{"formula": "Si(110) covered with hydrogen except at the reacting site", "case": "band of the antisymmetric Si-H stretch of SiH3 bonded to Si (2 modes per cell) at the reacting site before the step Si2H5* → SiH* + SiH4(g) (at two bonded surface atoms (Si-Si2H5 and Si-H)), 1.3 nm² cell", "xc": "r2SCAN+rVV10", "avg. bond length (stretching bonds) [angstrom]": 1.485, "longitudinal Cartesian force constant between the bonded atoms [eV/Å²]": 16.7}
{"formula": "α-cristobalite SiO2(101) with a single-silanol density of 4.9 nm⁻²", "case": "band of the antisymmetric C-H stretch of CH2 bonded to C and Si (mixed with the antisymmetric C-H stretch of CH2 bonded to two C; one mode per cell) at the reacting site after the step O-H* + Si(nPr)Cl3 → O-Si(nPr)Cl2* + HCl, 1.6 nm² cell", "xc": "rev-vdW-DF2", "remark": "the product may have lower forms", "avg. bond length (stretching bonds) [angstrom]": 1.107}
{"formula": "non-crystalline HfO2 with fluorine at an areal density of 6.7 atoms/nm²", "case": "band of the Hf-F stretch of F bonded to two Hf (mixed with the skeletal bend at Hf bonded to four F and three O; 2 modes per cell), 1.2 nm² cell", "xc": "r2SCAN+rVV10", "remark": "one small patch, and a learned potential made the glass", "avg. bond length (stretching bonds) [angstrom]": 2.067, "longitudinal Cartesian force constant between the bonded atoms [eV/Å²]": 9.4}
{"formula": "β-Si3N4(0001) functionalized with NH2 at 6.0/nm² and NH at 6.0/nm²", "case": "band of the C-H stretch of CH3 bonded to N (the 2nd highest in wavenumber of 3 such; 3 modes per cell) at the reacting site after the step N-H* + SiMe2(NMe2)2 → N-SiMe(NMe2)2* + CH4, 1.5 nm² cell", "xc": "rev-vdW-DF2", "remark": "the product may have lower forms", "avg. bond length (stretching bonds) [angstrom]": 1.109}